Si7C5Ge2 (Imm2, No. 44), neutral vacancy on the Si sublattice (V_Si) (site 3 of 4), supercell size: 28 atoms, reference: pure elements | r2SCAN-L (remark: doubtful: it includes the strain energy of another functional's geometry) | defect formation energy 0.55 eV
Mg2Sc2Pt3 (R-3m, No. 166), neutral Pt antisite on the Sc site (Pt_Sc), simulation box of 49 atoms | r2SCAN-L | electronic density of states near the Fermi level (within about 0.4 eV) 0.463 states/eV per atom